Computed values

Q: What does rev-vdW-DF2 give for CH3OH on the Al/Cu-terminated (101) facet of the θ phase of CuAl2 (remark: this method missed its lab check on binding energies)?
A: The G_ads (harmonic), 10 Pa, 200 °C is 0.44 eV, the G_ads (harmonic), 10 Pa, 300 °C is 0.67 eV and the G_ads (harmonic), 10 Pa, 400 °C is 0.90 eV.

Task: estimate the r2SCAN+rVV10//rev-vdW-DF2 result for Rh(acac)(CO)2 adsorbed on Rh(100) (acac: acetylacetonate) (remark: the same calculation in rev-vdW-DF2 missed its lab check on binding energies).
Answer: G_ads (harmonic), 10 Pa, 200 °C -3.37 eV, G_ads (harmonic), 10 Pa, 300 °C -3.04 eV and G_ads (harmonic), 10 Pa, 400 °C -2.72 eV